{"formula": "a-InGaZnO (In:Ga:Zn = 3:1:1)", "case": "In atom (bonded to 7 O at 2.20 to 2.55 Å), defect-free, quenched sample 2", "xc": "HSE06 on r²SCAN geometries", "remark": "such values missed their lab check, which had only other elements; a learned potential made the glass", "C_Q(¹¹⁵In) [MHz]": 169}
{"formula": "a-InGaZnO (In:Ga:Zn = 2:1:3)", "case": "In atom (bonded to 6 O; 3.92 Å from the defect) at interstitial H (charge -1; as H on metal; nearest metals Zn at 1.6 Å, Zn at 1.9 Å, Zn at 2.1 Å, Zn at 2.3 Å and Zn at 3.0 Å)", "xc": "HSE06 on r²SCAN geometries", "remark": "such values missed their lab check, which had only other elements; a learned potential made the glass; usually not the lowest form at this charge", "C_Q(¹¹⁵In) [MHz]": -135}
{"formula": "amorphous In2O3", "case": "In atom (bonded to 5 O; 3.98 Å from the defect) at interstitial H (charge +1; as a hydroxyl; nearest metals In at 2.6 Å, In at 2.8 Å, In at 2.9 Å, In at 3.2 Å and In at 3.3 Å)", "xc": "r2SCAN", "remark": "such values missed their lab check, which had only other elements; a learned potential made the glass", "C_Q(¹¹⁵In) [MHz]": 264, "EFG tensor asymmetry": 0.42}
{"formula": "amorphous In-Ga oxide (In:Ga = 1:2)", "case": "In atom (bonded to 5 O; 3.48 Å from the defect) at an O vacancy holding one H (charge +1; as H on metal; the missing O was bonded to 2 In and 2 Ga; nearest metals Ga at 1.8 Å, Ga at 2.2 Å, In at 2.3 Å, In at 2.7 Å and Ga at 3.5 Å)", "xc": "LAK on r²SCAN geometries", "remark": "such values missed their lab check, which had only other elements; a learned potential made the glass; includes a lasting rearrangement of the glass", "C_Q(¹¹⁵In) [MHz]": 383}
{"formula": "amorphous phase of InGaZnO4 (270 K/ps quench)", "case": "In atom (bonded to 5 O at 2.03 to 2.29 Å), defect-free, quenched sample 3", "xc": "HSE06 on r²SCAN geometries", "remark": "such values missed their lab check, which had only other elements; a learned potential made the glass", "C_Q(¹¹⁵In) [MHz]": -240}
{"formula": "a-InGaZnO (In:Ga:Zn = 2:1:1)", "case": "In atom (bonded to 5 O at 2.06 to 2.23 Å), defect-free, quenched sample 7", "xc": "r²SCAN with semicore states", "remark": "such values missed their lab check, which had only other elements; a learned potential made the glass", "C_Q(¹¹⁵In) [MHz]": 168}
{"formula": "amorphous In-Zn mixed oxide with a molar In-to-Zn ratio of 1:1", "case": "In atom (bonded to 6 O; 2.30 Å from the defect) at an O vacancy holding one H (charge +1; as H on metal; the missing O was bonded to 3 In and 1 Zn; nearest metals In at 2.0 Å, In at 2.3 Å, In at 2.5 Å, Zn at 2.6 Å and Zn at 2.6 Å)", "xc": "LAK on r²SCAN geometries", "remark": "such values missed their lab check, which had only other elements; a learned potential made the glass; the sign means little, as η is near 1", "C_Q(¹¹⁵In) [MHz]": 151}
{"formula": "amorphous In-Ga mixed oxide with a molar In-to-Ga ratio of 3:1", "case": "In atom (bonded to 5 O at 2.03 to 2.31 Å), defect-free, quenched sample 4", "xc": "r2SCAN", "remark": "such values missed their lab check, which had only other elements; a learned potential made the glass", "C_Q(¹¹⁵In) [MHz]": 273, "EFG tensor asymmetry": 0.40}
{"formula": "amorphous In-Ga-Zn oxide (In:Ga:Zn = 5:1:3)", "case": "In atom (bonded to 6 O; 3.87 Å from the defect) at an O vacancy holding one H (charge +1; as H on metal; the missing O was bonded to 2 In and 1 Zn; nearest metals In at 2.1 Å, In at 2.1 Å, Zn at 2.2 Å, In at 3.2 Å and Zn at 3.2 Å)", "xc": "HSE06 on r²SCAN geometries", "remark": "such values missed their lab check, which had only other elements; a learned potential made the glass", "C_Q(¹¹⁵In) [MHz]": 175}
{"formula": "a-InGaZnO (In:Ga:Zn = 10:1:1)", "case": "In atom (bonded to 6 O at 2.04 to 2.40 Å), defect-free, quenched sample 4", "xc": "r2SCAN", "remark": "such values missed their lab check, which had only other elements; a learned potential made the glass; the sign means little, as η is near 1", "C_Q(¹¹⁵In) [MHz]": -169, "EFG tensor asymmetry": 0.99}
{"formula": "amorphous In-Ga-Zn oxide (In:Ga:Zn = 4:1:1)", "case": "In atom (bonded to 5 O; 3.55 Å from the defect) at interstitial H (charge -1; as a hydroxyl; nearest metals Zn at 2.5 Å, In at 2.8 Å, In at 2.8 Å, Ga at 3.0 Å and Ga at 3.1 Å)", "xc": "HSE06 on r²SCAN geometries", "remark": "such values missed their lab check, which had only other elements; a learned potential made the glass; it may ionize in a larger cell; metals trap two of the electrons, and in HSE06 such forms are almost never as stable as charge +1", "C_Q(¹¹⁵In) [MHz]": -247}
{"formula": "amorphous In-Ga-Zn oxide (In:Ga:Zn = 2:3:1)", "case": "In atom (with a share of the trapped electrons; neighbours O at 2.14, 2.16, 2.17 and 2.28 Å; nearest metal In at 2.95 Å; 1.53 Å from the defect) at an O vacancy holding one H (charge -1; as H on metal; the missing O was bonded to 2 In, 1 Ga and 1 Zn; nearest metals In at 1.5 Å, In at 1.8 Å, In at 2.6 Å, In at 2.8 Å and Ga at 3.4 Å)", "xc": "LAK on r²SCAN geometries", "remark": "such values missed their lab check, which had only other elements; a learned potential made the glass; metals trap two of the electrons, and in HSE06 such forms are almost never as stable as charge +1", "C_Q(¹¹⁵In) [MHz]": -91, "EFG tensor asymmetry": 0.84}
{"formula": "a-InGaZnO (In:Ga:Zn = 4:2:3)", "case": "In atom (bonded to 6 O; 3.90 Å from the defect) at interstitial H (charge -1; as H on metal; nearest metals In at 1.9 Å, Ga at 2.0 Å, Ga at 2.1 Å, Ga at 2.8 Å and Zn at 3.4 Å)", "xc": "r2SCAN", "remark": "such values missed their lab check, which had only other elements; a learned potential made the glass; usually not the lowest form at this charge", "C_Q(¹¹⁵In) [MHz]": 138, "EFG tensor asymmetry": 0.24}
{"formula": "a-InGaZnO (In:Ga:Zn = 2:2:1)", "case": "In atom (bonded to 6 O at 2.07 to 2.31 Å), defect-free, quenched sample 5", "xc": "r²SCAN with semicore states", "remark": "such values missed their lab check, which had only other elements; a learned potential made the glass", "C_Q(¹¹⁵In) [MHz]": -209}
{"formula": "a-InGaZnO (In:Ga:Zn = 1:3:6)", "case": "In atom (with a share of the trapped electrons; neighbours O at 2.09, 2.20, 2.20 and 2.26 Å; nearest metal Zn at 2.61 Å; 4.48 Å from the defect) at interstitial H (charge -1; as a hydroxyl; nearest metals Zn at 2.4 Å, Zn at 2.4 Å, Zn at 2.6 Å, Ga at 2.7 Å and Ga at 2.8 Å)", "xc": "r2SCAN", "remark": "such values missed their lab check, which had only other elements; a learned potential made the glass; metals trap two of the electrons, and in HSE06 such forms are almost never as stable as charge +1; includes a lasting rearrangement of the glass", "C_Q(¹¹⁵In) [MHz]": -236, "EFG tensor asymmetry": 0.76}
{"formula": "amorphous In-Ga mixed oxide with a molar In-to-Ga ratio of 1:1", "case": "In atom (bonded to 5 O; 2.60 Å from the defect) at interstitial H (charge -1; as a hydroxyl; nearest metals Ga at 2.6 Å, In at 2.6 Å, In at 2.6 Å, In at 2.7 Å and In at 3.2 Å)", "xc": "r2SCAN", "remark": "such values missed their lab check, which had only other elements; a learned potential made the glass; it may ionize in a larger cell; metals trap two of the electrons, and in HSE06 such forms are almost never as stable as charge +1", "C_Q(¹¹⁵In) [MHz]": -225, "EFG tensor asymmetry": 0.84}
{"formula": "a-InGaZnO (In:Ga:Zn = 3:2:1)", "case": "In atom (bonded to 5 O; to 6 O without the defect; 3.69 Å from the defect) at interstitial H (charge -1; as a hydroxyl; nearest metals Zn at 2.6 Å, Ga at 2.6 Å, In at 2.8 Å, Ga at 2.9 Å and Zn at 3.3 Å)", "xc": "HSE06 on r²SCAN geometries", "remark": "such values missed their lab check, which had only other elements; a learned potential made the glass; metals trap two of the electrons, and in HSE06 such forms are almost never as stable as charge +1; includes a lasting rearrangement of the glass", "C_Q(¹¹⁵In) [MHz]": 357}
{"formula": "amorphous In-Zn mixed oxide with a molar In-to-Zn ratio of 2:1", "case": "In atom (bonded to 6 O; 3.01 Å from the defect) at an O vacancy holding one H (charge -1; as H on metal; the missing O was bonded to 3 In; nearest metals In at 1.5 Å, In at 2.1 Å, In at 2.4 Å, Zn at 2.4 Å and In at 3.6 Å)", "xc": "HSE06 on r²SCAN geometries", "remark": "such values missed their lab check, which had only other elements; a learned potential made the glass; it may ionize in a larger cell; metals trap two of the electrons, and in HSE06 such forms are almost never as stable as charge +1; includes a lasting rearrangement of the glass", "C_Q(¹¹⁵In) [MHz]": 137}
{"formula": "a-InGaZnO (In:Ga:Zn = 5:1:6)", "case": "In atom (bonded to 6 O at 2.14 to 2.26 Å), defect-free, quenched sample 4", "xc": "HSE06 on r²SCAN geometries", "remark": "such values missed their lab check, which had only other elements; a learned potential made the glass", "C_Q(¹¹⁵In) [MHz]": 137}
{"formula": "amorphous In-Ga-Zn oxide (In:Ga:Zn = 2:1:2)", "case": "In atom (bonded to 6 O; 3.59 Å from the defect) at an O vacancy holding two H (charge 0; as two H on metals; the missing O was bonded to 3 In and 1 Ga; nearest metals Ga at 1.9 Å, In at 2.3 Å, In at 2.6 Å, In at 2.6 Å and Ga at 3.3 Å)", "xc": "r2SCAN", "remark": "such values missed their lab check, which had only other elements; a learned potential made the glass; the sign means little, as η is near 1", "C_Q(¹¹⁵In) [MHz]": 118, "EFG tensor asymmetry": 1}